Compound	Symmetry	System	Theory	Remark	E_vac − E_CBM [eV]
C(110) surface	Fd-3m	13.8 Å film, hydrogen-capped	DFT (r2SCAN)	-	0.6
RbCuTe	P4/nmm	(100) surface, 7.1 Å film	DFT (PBEsol)	-	2.2
PbSnO2	P4/nmm	two-dimensional structure, 1 layer	PBE0@PBE	doubtful	1.3
3R-MoSe2	-	two-dimensional structure, 1 layer	vdW-DF-C09	-	4.0